We ran PET-MAD-S 1.6 (machine-learned potential) on Ca4O3Te (Pm-3m) (remark: doubtful: the cell and its end members may not have kept one structure) and found that its ΔE_mix vs. Fm-3m CaO and Fm-3m CaTe is 704.1 meV atom⁻¹.